DFT results

Task: estimate the r2SCAN meta-GGA result for LaAu2GaSi (lanthanum gold gallium silicide) (space group #129).
Answer: nearest neighbours (Au–Si) 2.44 Å, nearest neighbours (Au–Ga) 2.61 Å and nearest neighbours (La–Si) 3.32 Å

Q: What does r2SCAN meta-GGA give for Zr2TiNi3PdAs4 (space group #6)?
A: The electrons per atom (filled shells, Pd 4d) is 9.2, the band centre from the Fermi level (filled shells, Pd 4d) is -3.82 eV, the electrons per atom (filled shells, As 4s) is 1.6, the band centre from the Fermi level (filled shells, As 4s) is -12.17 eV, the electrons per atom (filled shells, As 4p) is 3.8 and the band centre from the Fermi level (filled shells, As 4p) is -4.33 eV.

Q: What does r2SCAN+rVV10 give for NaMgNpBr6 (sodium magnesium neptunium bromide) (space group #163)?
A: The site moments (Np) is 3.76 μB.

Task: estimate the r2SCAN meta-GGA result for the Y-Ga-Al compound Y2Ga3Al (space group #8).
Answer: bulk modulus 81 GPa

Q: What does r2SCAN+rVV10 shifted to the HSE06 gap give for RbNa2PuI6 (space group R3)?
A: The onset of direct absorption at 1 per μm is 3.74 eV, the calculated onset above band gap is 0.86 eV, the onset of direct absorption at 10 per μm is 5.26 eV, the direct absorption at 589 nm is 0.00 per μm and the efficiency of an ideal solar cell 0.5 μm thick by direct absorption is 1.2 %.

Q: What does r2SCAN+U shifted to the HSE06 gap give for Sr2TiVO6 (strontium titanium vanadium oxide) (space group #12)?
A: The direct absorption at 589 nm is 0.81 per μm and the efficiency of an ideal solar cell 0.5 μm thick by direct absorption is 13.4 %.

Q: What does r2SCAN meta-GGA give for the Fe-Pt-Zn compound FePt3Zn (space group #15)?
A: The site moments (Fe) is 3.40 μB.

Task: estimate the r2SCAN meta-GGA result for AcO(NO3) (space group Pmmn).
Answer: hole mass (along b) 1.6 m_e, hole mass (along a) 3.7 m_e and hole mass (along c) 5.5 m_e

Q: What does r2SCAN meta-GGA give for Rh6Ge2Si (space group P-62m)?
A: The unscreened plasma energy of free electrons is 2.71 eV, the least unscreened plasma energy over polarisations is 2.28 eV, the lowest plasmon is 22.50 eV, the plasmonic quality −ε1/ε2 at 633 nm is 0.37, the sunlight absorbed by an opaque piece is 39 % and the daylight through a 10 nm film is 24 %.

Q: What does r2SCAN+U+rVV10 shifted to the HSE06 gap give for Cs2InVI6 (cesium indium vanadium iodide) (space group #12)?
A: The refractive index at long wavelengths is 2.45, the electronic permittivity is 5.98, the refractive index at 589 nm is 3.42, the birefringence at long wavelengths is 0.197, the birefringence at 589 nm is 0.562 and the onset of direct absorption at 1 per μm is 1.12 eV.

Task: estimate the r2SCAN meta-GGA result for the Ca-Mg-Ga compound CaMgGa2 (space group #123).
Answer: unscreened plasma energy of free electrons 6.78 eV, least unscreened plasma energy over polarisations 4.69 eV, lowest plasmon 12.61 eV, plasmonic quality −ε1/ε2 at 633 nm 1.5, sunlight absorbed by an opaque piece 25 % and daylight through a 10 nm film 35 %

Q: What does r2SCAN+rVV10 shifted to the HSE06 gap give for Ba4As2IBr (space group #10)?
A: The calculated onset above band gap is 0.06 eV, the onset of direct absorption at 10 per μm is 2.47 eV, the direct absorption at 589 nm is 6.6 per μm and the efficiency of an ideal solar cell 0.5 μm thick by direct absorption is 26.4 %.

Q: What does r2SCAN meta-GGA give for Li2YAsO (space group #123)?
A: The field gradient Vzz (Li) is -0.31 ×10²¹ V/m², the field gradient's asymmetry (Li) is 0.20, the quadrupole coupling size (Li) is 0.302 MHz, the highest NQR line (Li) is 0.152 MHz, the field gradient Vzz (Y) is -10.3 ×10²¹ V/m² and the field gradient's asymmetry (Y) is 0.00.

Q: What does r2SCAN+rVV10 give for C10H10O2 (space group #2)?
A: The mean electron effective mass is 5.30 electron masses.

Q: What does r2SCAN+rVV10 give for Cs2VSe2S (space group #12)?
A: The distance to the next valence band is 0.89 eV.

Q: What does r2SCAN shifted to the HSE06 gap give for AgBiO2 (silver bismuth oxide) (space group #194)?
A: The refractive index at long wavelengths is 2.39, the electronic permittivity is 5.69, the refractive index at 589 nm is 2.55, the birefringence at long wavelengths is 0.181, the birefringence at 589 nm is 0.261 and the onset of direct absorption at 1 per μm is 3.10 eV.

Q: What does r2SCAN meta-GGA give for BaBiO(AsO4) (space group P-1)?
A: The gap slope with pressure is 47.4 meV/GPa, the calculated gap slope with log volume is -1.61 eV, the calculated least direct gap slope with log volume is -1.61 eV and the hydrostatic bulk modulus is 34.0 GPa.

Q: What does r2SCAN meta-GGA give for the Rh-Pd-Cu compound RhPdCu3 (space group #8)?
A: The unscreened plasma energy of free electrons is 4.18 eV, the least unscreened plasma energy over polarisations is 3.27 eV, the plasmonic quality −ε1/ε2 at 633 nm is 0.68, the sunlight absorbed by an opaque piece is 29 %, the daylight through a 10 nm film is 22 % and the width of hyperbolic range is 0.00 eV.

Q: What does r2SCAN+rVV10 give for CsCaAs (cesium calcium arsenide) (space group #129)?
A: The mean electron effective mass is 0.56 electron masses.

Q: What does r2SCAN meta-GGA give for Na2ScInS4 (sodium scandium indium sulfide) (space group #10)?
A: The hole mass (along b) is 0.40 m_e, the hole mass (at 6° from a) is 3.4 m_e and the hole mass (at 6° from the normal to the ab plane) is 5.7 m_e.

Q: What does r2SCAN+rVV10 give for TiNb2Se6 (titanium niobium selenide) (space group #12)?
A: The field gradient Vzz (Ti) is -3.17 ×10²¹ V/m², the field gradient's asymmetry (Ti) is 0.38, the quadrupole coupling size (Ti) is 18.9 MHz, the highest NQR line (Ti) is 4.00 MHz, the field gradient Vzz (Nb) is -6.90 ×10²¹ V/m² and the field gradient's asymmetry (Nb) is 0.19.

Task: estimate the r2SCAN meta-GGA result for Nb5Au4Si4 (niobium gold silicide) (space group #87).
Answer: plasma frequency 2.68 eV, rms Fermi velocity 3.32 ×10⁵ m/s, resistivity times mean free path 24.9 ×10⁻¹⁶ Ω m², lowest plasma frequency 2.44 eV, highest plasma frequency 3.10 eV and resistivity times mean free path along best axis 19.1 ×10⁻¹⁶ Ω m²

Task: estimate the r2SCAN meta-GGA result for Lu3TlC (lutetium thallium carbide) (space group #221).
Answer: volume 21.4 Å³ per atom

Task: estimate the r2SCAN meta-GGA result for Mg5Ni (space group Pmma).
Answer: reflectance (450 nm) 81 %, reflectance (550 nm) 77 %, reflectance (633 nm) 74 % and reflectance (650 nm) 73 %